Simulation summary

* single-layer MoS2 with 8.6 adsorbed Cl atoms per nm², simulation cell with a 1.40 nm² cross-section parallel to the surface: r2SCAN+rVV10 (remark: a rebuilt layer, which a real surface needn't reach; from a provisional projection) average ICOHP of the intact Mo–S back bonds before surface modification (lifted surface Mo bonded to 5 added Cl) -3.46 eV, average ICOHP of the intact Mo–S back bonds after modification for a lifted surface Mo atom bonded to 5 added Cl -3.11 eV